First-principles data

cobalt disilicide (CoSi2) (Fm-3m), migration of the Ir interstitial / DFT-r2SCAN / Bader charge of Ir (at the transition state) -1.53 e / magnetic moment of Ir (at the transition state) 0.01 μB / relaxation volume (at the transition state) 17.9 Å³ / shortest Ir-Si distance (at the transition state) 2.34 Å / shortest Ir-Co distance (at the transition state) 2.64 Å
ZrC (Fm-3m), Ir migration by the interstitial mechanism / DFT-r2SCAN / Bader charge of Ir (at the transition state) -0.44 e / magnetic moment of Ir (at the transition state) 0 μB / relaxation volume (at the transition state) 25.7 Å³ / shortest Ir-C distance (at the transition state) 1.95 Å / shortest Ir-Zr distance (at the transition state) 2.20 Å
clean Ir(111), surface Ir atom (bonded to H and 9 Ir, and to C of the adsorbate; 0.3 Å above the adsorbate-free surface's top heavy atom) beside the adsorbed product of the step C5H5* → C5H4* + H* (earlier: Cp is adsorbed alone), coverage = 0.98/nm2 / r2SCAN on r2SCAN+rVV10 geometries (remark: the product may have lower forms) / Bader charge of Ir (ground state) 0.12 e / Bader charge of Ir (with the core hole, counting its charge) -0.04 e
Ir_i in amorphous WO3, net charge +3, mean of the cells / DFT-r2SCAN (remark: a learned potential made the glass; a saddle is unconfirmed) / Bader charge of Ir (at the transition state of migration) 1.38 e / net spin moment (at the transition state of migration) 1 μB / distance from Ir to its nearest atom (at the transition state of migration) 1.80 Å / strain energy of the glass (at the transition state of migration) 6.54 eV
vanadium(III) nitride (VN) (P-6m2), migration of the Ir interstitial / DFT-r2SCAN / Bader charge of Ir (in the lowest state) -0.44 e / magnetic moment of Ir (in the lowest state) 0 μB / relaxation volume (in the lowest state) 25.8 Å³ / shortest Ir-N distance (in the lowest state) 1.92 Å / shortest Ir-V distance (in the lowest state) 2.19 Å
Ir_i in amorphous SrTiO3, q = +2, average of the lowest-energy sites of the cells / DFT-r2SCAN (remark: a learned potential made the glass) / Bader charge of Ir 0.86 e / net spin moment 1 μB
tantalum(III) nitride (TaN) (P-6m2), migration of the Ir interstitial / DFT-r2SCAN / Bader charge of Ir (at the transition state) -0.81 e / magnetic moment of Ir (at the transition state) 0 μB / relaxation volume (at the transition state) 26.0 Å³ / shortest Ir-N distance (at the transition state) 1.98 Å / shortest Ir-Ta distance (at the transition state) 2.23 Å
Ir_i in amorphous Hf2Si2O5N2, net charge 0, mean of the cells / DFT-r2SCAN (remark: a learned potential made the glass) / Bader charge of Ir (at the start of migration) -0.20 e / net spin moment (at the start of migration) 1 μB / distance from Ir to its nearest atom (at the start of migration) 2.07 Å / strain energy of the glass (at the start of migration) 2.23 eV